DFT results

compound, symmetry, method, result
CaY2HfO6, R3, hybrid DFT (HSE06), calculated direct gap Eg^dir 6.46 eV; D_calc 5.89 g/cm^3
O3SSn, "R-3, #148", r²SCANh, calculated direct gap Eg^dir 4.24 eV; D_calc 3.34 g/cm^3; energy above the convex hull of competing phases 264 meV/atom